DFT results

An N atom (in C8H25N4Sn; bonded to 2 C and Sn; one of 2 alike) of reacted Sn(NMe2)4 (turned into C8H25N4Sn (with H from the slab, on Hf and N)) on HfO2(001) (monoclinic, aminated, 3.8 bridging NH2 + 3.8 bridging OH per nm²) (coverage = 0.95/nm2) was studied in r2SCAN ΔSCF on r2SCAN+rVV10 geometries (remark: not checked against measurements; the surface is metastable, as it has a lower form; other products may be lower), where its ΔEB(N 1s) vs. gas-phase Sn[N(CH3)2]4 (N bonded to 2 C and Sn) equals -1.32 eV, its initial-state N 1s binding-energy shift vs. N bound to 2 C and Sn in gas-phase TDMASn equals -0.55 eV and its ΔEFS(N 1s) relative to N bonded to 2 C and Sn in gaseous Sn(NMe2)4 equals -0.77 eV. Be on Ga's site next to Si on Ga's site in wurtzite GaN in P63mc (charge 0, atom: N with 1 Si at 1.75 Å, 2 Ga at 1.98 Å and 1 Be at 2.02 Å, 1.8 Å from the defect) was studied in r2SCAN ΔSCF (remark: such values missed their lab check), where its N 1s core-level shift relative to the perfect crystal equals 0.01 eV, its N 1s BE shift due to initial-state effects, relative to the perfect lattice equals -0.16 eV and its final-state contribution to the N 1s core-level shift relative to the perfect crystal equals 0.17 eV.